Computed values

r2SCAN+rVV10 predicts that the (10$\bar{1}$) surface plane of dithallium tritelluride (C2/c) (top layer Te, then Tl, from the bulk band edges) has a conduction band minimum below the vacuum level of 4.0 eV.